Calculated properties

crystal; symmetry; system; theory; remark; highest-frequency Γ mode without LO–TO splitting [cm⁻¹]
tetragonal PbTe2; I4/mcm; -; LDA; without LO-TO splitting; 165
tetragonal CaPdAlSi2; I-4m2; -; SevenNet-0 (machine-learned potential); without LO-TO splitting; 370
monoclinic CsSnCl2Br; Cm; -; SOGGA; without LO-TO splitting; 90
tetragonal MgHgSi2As4; I-4; -; r²SCAN; without LO-TO splitting; 388
CoIn2; P4/mmm; -; PBEsol; without LO-TO splitting; 235
ScPdSn; P63mc; -; PET-MAD-S 1.6 (machine-learned potential); without LO-TO splitting; 235
trigonal Sn4Si3C; P3m1; +2.25% (0001) biaxial strain, out-of-plane dimension fixed; PBEsol; without LO-TO splitting; 520
triclinic CsSnGaF6; P1; -1.2% axial strain in the [001] direction; CAM-B3LYP; "doubtful: this method may have relaxed the cell to another structure than the given one; without LO-TO splitting"; 575